When Pb3CdTe4 (R-3m) ((0001) biaxial strain, ε = -1.2%) is calculated with PBEsol, the ΔE vs. the undeformed cell is 1.806 meV atom⁻¹ and the ⟨σ∥⟩ (tension positive) is -0.771 GPa.

We ran PET-OMat-S+D3(BJ) (machine-learned potential) on Se (C2221) (-0.5% uniaxial strain along [100]) (remark: doubtful: it relaxed to a cell whose proportions differ from the given one's by over 8%) and found that its ΔE vs. the undeformed cell is 0.078 meV atom⁻¹ and its uniaxial stress (tension positive) is -0.252 GPa.

We ran SOGGA11 on Rh4CuAl5 (P4/mmm) (ε_biax = +2.4% in the (001) plane, all other strains zero) and found that its ΔE vs. the undeformed cell is 17.17 meV atom⁻¹ and its ⟨σ∥⟩ (tension positive) is 8.432 GPa.

We ran MACE-MPA-0 (machine-learned potential) on W3Mo4 (Fmm2) (uniaxially strained by +0.8% along [001]) and found that its ΔE vs. the undeformed cell is 1.056 meV atom⁻¹ and its uniaxial stress (tension positive) is 2.660 GPa.

When red lead (Pb3O4) ((100) biaxial strain, ε = +2%) is calculated with PBEsol, the ΔE vs. the undeformed cell is 1.714 meV atom⁻¹ and the ⟨σ∥⟩ (tension positive) is 0.779 GPa.

We ran r2SCAN on TaNbAsP (Cm) (under +4.5% shear between [100] and [010]) and found that its ΔE vs. the undeformed cell is 11.17 meV atom⁻¹ and its tangential stress is 4.922 GPa.

When MoCr4Al (F-43m) (+1.5% [110] uniaxial strain, lateral dimensions fixed) is calculated with PET-OMAD-S (machine-learned potential), the ΔE vs. the undeformed cell is 2.688 meV atom⁻¹ and the uniaxial stress (tension positive) is 4.666 GPa.

When In3AlN3As (Pm) ((100) biaxial strain, ε = +1.2%) is calculated with PET-OMat-S+D3(BJ) (machine-learned potential), the ΔE vs. the undeformed cell is 2.915 meV atom⁻¹ and the ⟨σ∥⟩ (tension positive) is 2.359 GPa.

We ran r2SCAN on MgSiO3 post-perovskite (Cmcm) (-1.2% uniaxial strain along [100]) and found that its ΔE vs. the undeformed cell is 2.476 meV atom⁻¹ and its uniaxial stress (tension positive) is -7.709 GPa.

We ran PET-MAD-S 1.6+D3(BJ) (machine-learned potential) on fergusonite LaNbO4 (C2/c) (under +2.25% shear between [100] and [010]) and found that its ΔE vs. the undeformed cell is 1.035 meV atom⁻¹ and its tangential stress is 1.063 GPa.

When VCoGe (Pnma) (-1.6% biaxial strain in the (001) plane) is calculated with PBEsol, the ΔE vs. the undeformed cell is 6.975 meV atom⁻¹ and the ⟨σ∥⟩ (tension positive) is -5.561 GPa.

When AgBC4N4 (P-43m) ((001) biaxial strain, ε = -0.8%) is calculated with PET-OMat-S (machine-learned potential), the ΔE vs. the undeformed cell is 0.151 meV atom⁻¹ and the ⟨σ∥⟩ (tension positive) is -0.138 GPa.

When V6CrGe (Pm-3) (uniaxially strained by +1.2% along [001]) is calculated with MACE-MPA-0 (machine-learned potential), the ΔE vs. the undeformed cell is 1.232 meV atom⁻¹ and the uniaxial stress (tension positive) is 2.587 GPa.

When beta-GaSe (P6_3/mmc) (uniaxially strained by +0.5% along [0001]) is calculated with SevenNet-0+D3(BJ) (machine-learned potential), the ΔE vs. the undeformed cell is 0.078 meV atom⁻¹ and the uniaxial stress (tension positive) is 0.199 GPa.

We ran PBEsol on Sc4C3 (I-43d) (ε_biax = -2.4% in the (110) plane, all other strains zero) and found that its ΔE vs. the undeformed cell is 15.36 meV atom⁻¹ and its ⟨σ∥⟩ (tension positive) is -8.220 GPa.

When Ce2O3 (P-3m1) ((11-20) biaxial strain, ε = -3%) is calculated with SevenNet-l3i5 (machine-learned potential), the ΔE vs. the undeformed cell is 13.73 meV atom⁻¹ and the ⟨σ∥⟩ (tension positive) is -4.810 GPa.

We ran r2SCAN on BeZnHg3Te5 (Pm) (-2% biaxial strain in the (001) plane) and found that its ΔE vs. the undeformed cell is 6.446 meV atom⁻¹ and its ⟨σ∥⟩ (tension positive) is -1.641 GPa.

We ran r2SCAN+rVV10 on Pb4Bi4Se5Te5 (Pm) (+0.8% biaxial strain in the (001) plane) and found that its ΔE vs. the undeformed cell is 0.879 meV atom⁻¹ and its ⟨σ∥⟩ (tension positive) is 0.568 GPa.

We ran PET-MAD-S 1.6 (machine-learned potential) on Co2AlSi2 (P-3m1) (+3.38% shear strain between [1-100] and [11-20]) and found that its ΔE vs. the undeformed cell is 4.828 meV atom⁻¹ and its tangential stress is 3.820 GPa.

When N2O (Pnma) (under +2.25% shear between [001] and [100]) is calculated with r2SCAN+D3(BJ), the ΔE vs. the undeformed cell is -0.271 meV atom⁻¹ and the tangential stress is 0.085 GPa.

When ordered NiGe0.5Si0.5 (Pmc2_1) (+1.6% [100] uniaxial strain, lateral dimensions fixed) is calculated with PBEsol, the ΔE vs. the undeformed cell is 2.177 meV atom⁻¹ and the uniaxial stress (tension positive) is 3.438 GPa.

We ran PET-OMAD-S (machine-learned potential) on K4Au2PBi (Amm2) (uniaxially strained by +2% along [100]) and found that its ΔE vs. the undeformed cell is 0.420 meV atom⁻¹ and its uniaxial stress (tension positive) is 0.137 GPa.

When In2Al2BP5 (Cm) (-1.2% biaxial strain in the (010) plane) is calculated with PBEsol, the ΔE vs. the undeformed cell is 3.382 meV atom⁻¹ and the ⟨σ∥⟩ (tension positive) is -2.206 GPa.

We ran bond-order (force field) on hexagonal CdTe (ε_biax = +1.6% in the (10-10) plane, all other strains zero) and found that its ΔE vs. the undeformed cell is 4.441 meV atom⁻¹ and its ⟨σ∥⟩ (tension positive) is 1.264 GPa.

When Pt5Ag (P4/mmm) (+0.8% biaxial strain in the (100) plane) is calculated with EAM (force field), the ΔE vs. the undeformed cell is 1.626 meV atom⁻¹ and the ⟨σ∥⟩ (tension positive) is 2.102 GPa.

We ran PBEsol on cubic spinel ZnGa2O4 ((001) biaxial strain, ε = +0.5%) and found that its ΔE vs. the undeformed cell is 0.309 meV atom⁻¹ and its ⟨σ∥⟩ (tension positive) is 1.115 GPa.

We ran MACE-MPA-0+D3(BJ) (machine-learned potential) on WAlO4 (C2/m) ((001) biaxial strain, ε = +1.2%) (remark: doubtful) and found that its ΔE vs. the undeformed cell is 2.328 meV atom⁻¹ and its ⟨σ∥⟩ (tension positive) is 2.984 GPa.

When VMnAl2 (P4/mmm) (+1.5% biaxial strain in the (001) plane) is calculated with SevenNet-0 (machine-learned potential), the ΔE vs. the undeformed cell is 1.651 meV atom⁻¹ and the ⟨σ∥⟩ (tension positive) is 1.125 GPa.

When PbHfS3 (R-3) (+0.75% shear strain between [11-20] and [0001]) is calculated with SevenNet-l3i5 (machine-learned potential), the ΔE vs. the undeformed cell is 0.061 meV atom⁻¹ and the tangential stress is 0.103 GPa.

When Rh3Co13 (Cmm2) ((010) biaxial strain, ε = -1%) is calculated with SevenNet-0 (machine-learned potential), the ΔE vs. the undeformed cell is 2.654 meV atom⁻¹ and the ⟨σ∥⟩ (tension positive) is -3.837 GPa.

We ran GFN1-xTB (tight binding) on Si4CSn3 (Pmm2) ((001) biaxial strain, ε = -2%) and found that its ΔE vs. the undeformed cell is 6.787 meV atom⁻¹ and its ⟨σ∥⟩ (tension positive) is -2.450 GPa.

We ran MACE-MPA-0 (machine-learned potential) on La2YBiO4Te2 (Amm2) (uniaxially strained by -2% along [010]) and found that its ΔE vs. the undeformed cell is 3.335 meV atom⁻¹ and its uniaxial stress (tension positive) is -2.513 GPa.